Calculated properties

compound & symmetry & case & measured & method & remark & result \\
\hline
VNbO$_4$ & Cmmm, No. 65 & - & - & GGA-PBE & - & electronic DOS in a window of about ±0.2 eV centered on the Fermi energy 0.565 states/eV per atom; spin polarisation of the electronic states near the Fermi level 83.04 %; largest on-site spin moment 1.225 μB \\
Ta$_5$HfC$_3$Si$_3$ & Cm, No. 8 & biaxially strained by -1% in the (001) plane & - & PET-MAD-S 1.6 (machine-learned potential) & - & energy relative to the unstrained structure 3.415 meV atom⁻¹; average in-plane normal stress (+ tensile, − compressive) -3.934 GPa \\
CaTiO$_2$S & P4/mmm, No. 123 & - & - & GGA-PBE & - & Hill shear modulus 72.15 GPa; Hill-averaged Young's modulus 180.0 GPa; elastic stiffness constant C$_{11}$ 307.6 GPa; elastic stiffness constant C$_{12}$ 109.8 GPa; elastic stiffness constant C$_{13}$ 37.89 GPa \\
ZnCo$_2$Ge & Fm$\bar{3}$m, No. 225 & at the lattice parameters of FeCo$_2$Ge & - & GGA-PBE & without LO-TO splitting & highest optical phonon frequency at Γ 238 cm⁻¹ \\
SrSc2Si2 & P4mm & - & - & PET-OMAD-S+D3(BJ) (machine-learned potential) & without LO-TO splitting & highest optical phonon frequency at Γ 378 cm⁻¹ \\
CsAg$_3$O$_2$ & P$\bar{3}$m1, No. 164 & biaxially strained by +0.8% in the (0001) plane & - & PET-OMat-S (machine-learned potential) & - & energy relative to the unstrained structure 0.466 meV atom⁻¹; average in-plane normal stress (+ tensile, − compressive) 0.330 GPa \\
FeNiO$_2$ & C2/m, No. 12 & -0.75% [010] uniaxial strain & - & GGA-PBEsol & - & largest on-site spin moment 3.300 μB; energy relative to the unstrained structure 0.141 meV atom⁻¹; σ (uniaxial, tension positive) -0.975 GPa \\
K$_3$ScCl$_6$ & Fm$\bar{3}$m, No. 225 & - & - & r²SCAN & - & formation energy per atom -2.29 eV atom⁻¹ \\
GeAs2S2Te2 & Imm2 & at 1 GPa & - & PET-MAD-S 1.6 (machine-learned potential) & - & volume 24.6 Å³/atom \\
InB$_7$N$_8$ & Cm, No. 8 & - & - & PET-OMAD-S+D3(BJ) (machine-learned potential) & - & volume 11.3 Å³/atom \\
ordered Sc$_{0.8}$Al$_{0.2}$N & R$\bar{3}$m, No. 166 & - & - & MACE-MPA-0+D3(BJ) (machine-learned potential) & - & Hill shear modulus 162.9 GPa; Hill-averaged Young's modulus 393.5 GPa; elastic stiffness constant C$_{11}$ 450.7 GPa; elastic stiffness constant C$_{12}$ 125.2 GPa; elastic stiffness constant C$_{13}$ 96.74 GPa; elastic stiffness constant C$_{33}$ 479.0 GPa \\
rhombohedral GeTe & - & pressure: 3 GPa & GeTe (R3m) at ambient pressure: density 6.2 g/cm³; GeTe (rhombohedral, R3m) at ambient pressure: a = 4.156, c = 10.663 Å (hexagonal axes) & r²SCAN & - & lattice parameter a 4.129 Å; lattice parameter c 10.51 Å; ρ 6.426 g/cm³; avg. NN distance r$_{NN}$ 2.796 Å; shortest Ge nearest-neighbour distance 2.796 Å; d$_{max}$ from Ge to its first coordination shell 3.139 Å \\
TiMoS$_3$ & P2$_1$/m, No. 11 & biaxially strained by -2.25% in the (001) plane & - & r²SCAN & - & volume 16.4 Å³/atom \\
CuBiH4 & Cmmm & at 8 GPa & - & rev-vdW-DF2 & - & lattice parameter a 5.990 Å; b 6.594 Å; lattice parameter c 3.044 Å; ρ 7.640 g/cm³; avg. NN distance r$_{NN}$ 1.730 Å; shortest Cu nearest-neighbour distance 1.583 Å \\
TiSiC$_2$ & P3m1, No. 156 & P3m1 chemical order, 12% hetero-pairs & - & r²SCAN & doubtful: it includes the strain energy of another functional's geometry & energy relative to the P63mc ordering -54.40 meV atom⁻¹ \\
φ-AgIn2 & I4/mcm & +3.6% biaxial strain in the (100) plane & - & GGA-PBEsol & doubtful & energy relative to the unstrained structure 14.62 meV atom⁻¹ \\